Crystal & Symmetry & Method & Result \\
\hline
V3O5(OH) & Cm & r2SCAN meta-GGA & formation energy from the elements -2.41 eV/atom \\
FeMoO4Cl & P4/nmm, #129 & r2SCAN meta-GGA & magnetic moment per atom 0.00 μB per atom \\